First-principles data

At the r2SCAN+rVV10 level, perovskite SrTiO3 with 1 Zr for Ti in 8 formula units (stress-free, space group R3, pseudocubic axes a ≤ b ≤ c) (remark: this method missed its lab check; the cell is polar, so this may be a frozen ferroelectric's response; omits the quantum motion that keeps real SrTiO3 non-polar) shows a soft-mode frequency along a of 61 cm-1, a soft-mode frequency along b of 61 cm-1, a soft-mode frequency along c of 61 cm-1, a soft-mode share of the ionic permittivity along a of 0.10, a soft-mode share of the ionic permittivity along b of 0.10 and a soft-mode share of the ionic permittivity along c of 0.10.